Calculated properties

| Formula | Space group | System | Functional | Remark | Calculated E_g [eV] |
|---|---|---|---|---|---|
| Cd₃GeN | Pm3̄m, no. 221 | - | hybrid DFT (HSE06) | - | 0.00 |
| intermetallic Pt₃Ni₂In | P4/mmm, no. 123 | at the lattice parameters of Pt₃Ni₂Au | vdW-DF-C09 | - | 0.00 |
| In2Sb2S3Te3 | R-3m | on the lattice of Bi2Sb2S3Te3 | HSE06+D3(BJ) | - | 0.00 |
| CuGaGe₂O₆ | R3, no. 146 | - | HSEsol+SOC | doubtful | 1.34 |
| CsSnFBr₂ | P2₁/m, no. 11 | - | hybrid DFT (HSE06) | - | 3.61 |
| GaGeO₃ | P3̄1m, no. 162 | at the lattice parameters of GaSiO₃ | DD-RSH-CAM | - | 6.75 |
| La₂CN₂O₂ | P3̄m1, no. 164 | - | DFT (PBEsol) | - | 3.69 |
| NiAu2Zn | P4/mmm | - | AM05 | - | 0.00 |
| francium yttrium selenide (FrYSe₂) | R3̄m, no. 166 | uniaxial strain ∥ [112̄0]: -0.8% | DFT (r2SCAN) | - | 2.18 |
| pyrophyllite dehydroxylate (Al₂Si₄O₁₁) | - | - | vdW-DF-C09 | - | 4.43 |
| Y4Hf3ZrSb4 | C2/m | - | MS-PBEl | - | 0.00 |
| BaSnF6 | R-3 | - | hybrid DFT (HSE06) | - | 7.72 |
| lanthanum copper germanide (La₄Cu₃Ge) | Pmm2, no. 25 | - | hybrid DFT (HSE06) | - | 0.00 |
| Ti4N3O | Cmmm | - | HSE03+SOC | - | 0.00 |
| BaB₂HfO₆ | R3̄, no. 148 | uniaxial strain ∥ [112̄0]: +2% | M05-2X | - | 9.68 |
| L1₂-ordered Pt₃Ag | - | uniaxial strain ∥ [110]: +2% | LAK | - | 0.00 |
| vanadium lead iodide (VPb₂I₆) | C2/m, no. 12 | - | HSE12s | - | 2.94 |
| ordered In₀.₂Ga₀.₂Al₀.₆P | Imm2, no. 44 | under biaxial strain of +1% in the (001) plane, other dimensions fixed | DFT (PBEsol) | - | 1.44 |
| Au3TaTe4 | P-43m | - | GW (G₀W₀@r2SCAN) | - | 1.75 |
| intermetallic HfAuCuAl | F4̄3m, no. 216 | - | DFT (r2SCAN) | - | 0.00 |
| tin platinum oxide (SnPtO₄) | I4₁md, no. 109 | - | r2SCAN+rVV10 | - | 1.29 |
| cesium potassium gold antimonide (Cs₃K₂AuSb₂) | R3̄m, no. 166 | - | PBE0 | - | 2.26 |
| CsGeO6I | P312 | - | PBE0 | - | 5.43 |
| Sr2PtPd3 | R-3m | - | hybrid DFT (HSE06) | - | 0.00 |